First-principles data

Within r2SCAN meta-GGA, TiRuAl2 [F-43m] (-1.2% biaxial strain in the (001) plane) is found to have an energy relative to the unstrained cell of 1.456 meV/atom and a mean in-plane stress, positive in tension of -1.282 GPa.
L10 AuCu (uniaxial strain ∥ [001]: -2.4%) was studied in revTPSS (remark: doubtful: the k-mesh, or the interpolation on it, may be too coarse), where its energy relative to the unstrained cell equals 2.555 meV/atom and its uniaxial stress, positive in tension equals -0.932 GPa.
Within SevenNet-0 (machine-learned potential), trigonal Pb2 Se2 Sn1 Te1 [P-3m1] (biaxially strained by +4.5% in the (10-10) plane, cell otherwise fixed) is found to have an energy relative to the unstrained cell of 33.27 meV/atom and a mean in-plane stress, positive in tension of 3.465 GPa.
Within r2SCAN meta-GGA, orthorhombic Ag3 Ca1 Ga2 [Cmmm] (ε_biax = -2% in the (001) plane) (remark: doubtful) is found to have an energy relative to the unstrained cell of 7.103 meV/atom.
VP2 [C2/m] (-0.8% uniaxial strain along [001]) was studied in PET-MAD-S 1.6 (machine-learned potential), where its energy relative to the unstrained cell equals 0.776 meV/atom and its uniaxial stress, positive in tension equals -2.307 GPa.
Within MACE-MPA-0+D3(BJ) (machine-learned potential), rhombohedral Ba1 I1 Pb1 [R-3m] (uniaxial strain ∥ [11-20]: +3%) is found to have an energy relative to the unstrained cell of 2.238 meV/atom and a uniaxial stress, positive in tension of 0.561 GPa.
orthorhombic Hg1 Li2 Se2 Si1 Te2 [Fmm2] (shear strain of +3.6% between the [010] and [100] directions) was studied in PBEsol+D3(BJ), where its energy relative to the unstrained cell equals 0.861 meV/atom and its shear stress equals 0.301 GPa.
Within r2SCAN meta-GGA, tetragonal Ge1 Si3 [P-4m2] (shear strain of +4.5% between the [100] and [001] directions) is found to have an energy relative to the unstrained cell of 10.38 meV/atom and a shear stress of 3.579 GPa.